DFT results

Calculations on orthorhombic Hf3IrGa3 in Cmcm, orthorhombic with DFT-r2SCAN yield a lightness in the CIE L*a*b* color space of 77, a redness (a*) of 1, a CIE b* of 6 and a chroma (C*ab) of 6.
Calculations on orthorhombic Ba2CaBiO5 in Cmc21, orthorhombic with DFT-r2SCAN yield a lightness in the CIE L*a*b* color space of 41, a redness (a*) of -3, a CIE b* of -3 and a chroma (C*ab) of 4.